Task: estimate the HSE06 with spin-orbit coupling where it matters, averaged at 300 K, over all directions result for Ge5S18 (space group P2, no. 3) (carriers: holes).
Answer: average hole effective mass (HSE06) 1.07 mₑ